CoInSb (#216), neutral indium vacancy defect (VIn), 24-atom supercell, referenced to the pure elements / DFT-HSE06 (remark: doubtful: it includes the strain energy of another functional's geometry) / formation energy: 1.69 eV